Sn15Te16Ti (space group Im-3m, #229), (10-11)-oriented surface
functional: r2SCAN+rVV10
surface energy σ: 0.43 J/m2

ordered V3Ge0.5Si0.5 (space group Pm-3, #200), (1 1 0)-oriented surface
functional: PBEsol
surface energy σ: 2.78 J/m2

AgBi3 (space group Imm2, #44), (1 2 1)-oriented surface
functional: r2SCAN+rVV10
surface energy σ: 0.47 J/m2

As2CdGeRb (space group P-1, #2), (1 0 0)-oriented surface
functional: r2SCAN
surface energy σ: 0.27 J/m2

MgCd3Se4 (space group P-43m), (110) surface
functional: r2SCAN+rVV10
surface energy σ: 0.52 J/m2

CuO32Zr15 (space group P1, #1), (1 2 -1)-oriented surface
functional: r2SCAN
remark: perhaps lowered by a distortion
surface energy σ: 1.42 J/m2

Be5Co3 (space group Cmmm, #65), (3 1 0)-oriented surface, without spin polarization
functional: r2SCAN
surface energy σ: 3.01 J/m2

CPbTi2 MAX phase, (0001)-oriented surface
functional: r2SCAN+rVV10
surface energy σ: 1.63 J/m2

Ag3Pd4 (space group R-3m, #166), (10-14)-oriented surface
functional: r2SCAN
surface energy σ: 1.35 J/m2

Mg27PoSe26 (space group Fm-3m, #225), (1 0 0)-oriented surface
functional: r2SCAN
surface energy σ: 0.36 J/m2

Ir2O6Sr (space group P-31m, #162), (0001)-oriented surface
functional: r2SCAN
surface energy σ: 0.88 J/m2

RaGe7N10 (space group Pc), (010) surface
functional: r2SCAN
surface energy σ: 1.65 J/m2

ordered Sn0.25Ge0.5Si0.25 (space group I-42d, #122), (1 0 3)-oriented surface
functional: r2SCAN
surface energy σ: 1.10 J/m2

In15Sb16Y (space group Cm, #8), (0 0 1)-oriented surface
functional: r2SCAN+rVV10
surface energy σ: 0.47 J/m2

CdGa4Sb4S (space group R3m), (11-23) surface
functional: r2SCAN+rVV10
surface energy σ: 0.77 J/m2

TaTe5 (space group Cmcm, #63), (0 1 0)-oriented surface
functional: r2SCAN+D4
surface energy σ: 0.12 J/m2

AlFe6Ga2 (space group P-3m1, #164), (01-12)-oriented surface
functional: r2SCAN
surface energy σ: 1.80 J/m2

Al27As18Cu9Se17Te (space group Pmm2, #25), (1 1 1)-oriented surface
functional: r2SCAN
remark: may be polar
surface energy σ: 0.85 J/m2

AlNbNi (space group Amm2, #38), (0 1 3)-oriented surface
functional: r2SCAN
surface energy σ: 2.45 J/m2

Co4AlGe3 (space group R3), (21-31) surface
functional: r2SCAN
surface energy σ: 1.65 J/m2

F9K2Nb3 (space group C2/m, #12), (0 0 1)-oriented surface
functional: r2SCAN
surface energy σ: 0.11 J/m2

Ag2GeMgSe4 (space group I-4, #82), (1 0 1)-oriented surface
functional: r2SCAN+rVV10
surface energy σ: 0.48 J/m2

Al16O40TcTi7 (space group Fmm2, #42), (0 1 1)-oriented surface
functional: r2SCAN
surface energy σ: 1.05 J/m2

Mo3Si3W2 (space group Ibam, #72), (1 0 0)-oriented surface
functional: r2SCAN
surface energy σ: 2.64 J/m2